Computed values

SrCaY4O8 (No. 38); PBEsol; volume: 14.2 Å³/atom
CaCu$_{2}$Al (10-10) surface (No. 194), slab thickness = 3.6 Å; HSE06; calculated band gap: 0.00 eV
Ge8Sn4SeSTe10 (Cm); HSE06 (remark: doubtful: the cells may differ in a second way, such as a distortion that only some of them made, so their differences needn't come from the stated change); hole mass (harmonic mean over directions): 0.722 m_e
Ba2SrTaO6 (C2/m), (010) surface, 6.0 Å film; LDA; density of states within about 0.2 eV of the Fermi level: 0.887 states/eV per atom
BaSrAg$_{2}$Zn$_{2}$ (No. 164), neutral Sr vacancy (V$_{Sr}$), 24-atom cell, μ$_{i}$ = μ$_{i}$(pure element); HSE06 (remark: doubtful: it includes the strain energy of another functional's geometry); formation energy: 2.24 eV
BaCaZnSb$_{2}$ (No. 36), neutral Sb vacancy (V$_{Sb}$) (8-fold site), 30-atom simulation cell; r2SCAN; mean outward shift of the defect site's first shell of neighbours: 0.043 Å; largest shift of a host atom: 0.654 Å
Ag$_{5}$In$_{4}$ (010) surface (No. 2), slab thickness = 9.1 Å; LDA (remark: doubtful: it includes the strain energy of another functional's geometry); surface energy: 0.88 J/m2
CaLa6Te8 (I4/mmm), neutral La vacancy, 30-atom cell; HISS (remark: doubtful); density of states within about 0.4 eV of the Fermi level: 0.243 states/eV per atom
Ta$_{2}$O$_{5}$ (No. 65), Pd dopant on a Ta site (Pd$_{Ta}$), 1 of 8 replaced; HSE06; calculated widest gap near the Fermi level: 1.354 eV; calculated gap between filled and empty levels: 0.741 eV; net spin moment of the cell: 1 μB; largest spin moment on one atom: 0.356 μB; vs experiment: undoped Ta2O5 (phase not stated): band gap = 4.2 eV (300 K)
CdSn$_{2}$O$_{2}$Br$_{2}$ (No. 12), two-dimensional structure, 3L; HSE12s; electron affinity: 3.46 eV
W$_{2}$MoS$_{4}$Se$_{2}$ (No. 187), Cr dopant on a Mo site (Cr$_{Mo}$), 1 of 4 replaced; r2SCAN+rVV10; substitution energy: 0.98 eV
La$_{2}$Zn$_{5}$Sn (No. 11), neutral La self-interstitial (La$_{i}$), 32-atom simulation cell; PBEsol; density of states within about 0.4 eV of the Fermi level: 0.461 states/eV per atom